Simulation summary

Formula & Space group & Case & Theory & Remark & Result & lab value \\
\hline
SrCaRu2O6 & I-42m & +3% biaxial strain in the (001) plane, other dimensions held & DFT-PBEsol & - & density of states N(E) averaged over approximately E_F ± 0.2 eV 0.720 states/eV per atom; spin polarization ratio near the Fermi energy -21.71 %; highest spin moment of any atom 1.004 Bohr magnetons; ΔE vs. the undeformed cell 23.46 meV/atom; average in-plane normal stress (+ tensile, − compressive) 10.18 GPa & - \\
CuNiRu & P3m1, No. 156 & - & DFT (r2SCAN) & - & density of states N(E) averaged over approximately E_F ± 0.2 eV 1.063 states/eV per atom & - \\
D022 tantalum trialuminide & I4/mmm, No. 139 & +1% uniaxial strain along [001] & DFT (LDA) & - & density of states N(E) averaged over approximately E_F ± 0.2 eV 0.151 states/eV per atom; average Fermi velocity 3.544 10⁵ m/s; ΔE vs. the undeformed cell 1.302 meV/atom; uniaxial stress (+ tensile, − compressive) 2.749 GPa & - \\
hcp erbium metal & - & - & WC & not the ground state & density of states N(E) averaged over approximately E_F ± 0.2 eV 7.827 states/eV per atom; average Fermi velocity 0.565 10⁵ m/s; spin polarization ratio near the Fermi energy -82.12 %; highest spin moment of any atom 2.435 Bohr magnetons & ordered moment = 9 μB (hcp, for Er, neutron diffraction) \\
HfTiCN & P4/mmm, No. 123 & -0.8% uniaxial strain along [001] & DFT-PBEsol & - & density of states N(E) averaged over approximately E_F ± 0.2 eV 0.297 states/eV per atom; average Fermi velocity 6.586 10⁵ m/s; ΔE vs. the undeformed cell 1.313 meV/atom; uniaxial stress (+ tensile, − compressive) -4.998 GPa & - \\
iridium(IV) sulfide & P4₂/mnm, No. 136 & - & DFT-PBEsol & - & density of states N(E) averaged over approximately E_F ± 0.2 eV 0.983 states/eV per atom & - \\
HfZrTi2Si4 & Pm & +3% biaxial strain in the (010) plane & DFT-PBE & - & density of states N(E) averaged over approximately E_F ± 0.2 eV 0.342 states/eV per atom & - \\
Pd4SiGe3 & Pm & on the lattice of Ni4SiGe3 & DFT-PBE & - & density of states N(E) averaged over approximately E_F ± 0.2 eV 0.234 states/eV per atom & - \\
NiPt₂CoSi₂ & R3m, No. 160 & at 3 GPa & DFT (r2SCAN) & - & density of states N(E) averaged over approximately E_F ± 0.2 eV 0.601 states/eV per atom & - \\
Ru₂WTi & P4/mmm, No. 123 & - & rSCAN & - & density of states N(E) averaged over approximately E_F ± 0.2 eV 0.675 states/eV per atom; average Fermi velocity 4.654 10⁵ m/s & - \\
AgZrTeSe & R3m, No. 160 & at 2 GPa & BLYP & - & density of states N(E) averaged over approximately E_F ± 0.2 eV 0.581 states/eV per atom; average Fermi velocity 3.849 10⁵ m/s & - \\
AlCuPBr & - & two-dimensional crystal & DFT-PBE & doubtful & density of states N(E) averaged over approximately E_F ± 0.2 eV 0.511 states/eV per atom & - \\